First-principles data

| Formula | Symmetry | Functional | Remark | Result |
|---|---|---|---|---|
| molybdenum(VI) oxide (MoO3) | Pc | r²SCAN with spin–orbit coupling | - | intrinsic σ/τ at 900 K 0.00069 ×10¹⁸ per Ω m s |
| RbCuPdSe5 | P21/m | r²SCAN with spin–orbit coupling | The undoped crystal's own electrons and holes change the coefficient by 10 μV/K or more up to 10¹⁸ per cm³ at 900 K, and the second set's often at heavier doping and lower temperature too. Those values hang on the gap, and on giving electrons and holes the same relaxation time. r2SCAN usually makes a gap too narrow. HSE06 gives these bands a gap of 1.75 eV | intrinsic σ/τ along the most conductive axis at 600 K 0.00025 ×10¹⁸ per Ω m s; intrinsic σ/τ along the most conductive axis at 900 K 0.015 ×10¹⁸ per Ω m s; undoped σ/τ along the second-best conducting axis at 600 K 0.00019 ×10¹⁸ per Ω m s; undoped σ/τ along the second-best conducting axis at 900 K 0.011 ×10¹⁸ per Ω m s; undoped σ/τ along the least conducting axis at 600 K 9.3e-05 ×10¹⁸ per Ω m s; undoped σ/τ along the least conducting axis at 900 K 0.0054 ×10¹⁸ per Ω m s |